DFT results

Task: estimate the SCAN result for Nb replacing Mo (Nb_Mo) in a sheet of MoSe2 (8.33% Nb) (remark: doubtful: the k-mesh, or the interpolation on it, may be too coarse).
Answer: work function 5.59 eV